Compound	Symmetry	Theory	Remark	Result
monoclinic Pb2Sn2MgCdS6	No. 5	DFT-PBEsol	doubtful: the gap is so narrow that the bands may be inverted	conduction-band effective mass 0.23 m₀
tetragonal HfZrAg	No. 107	DFT-PBEsol	-	volume 20 Å^3/atom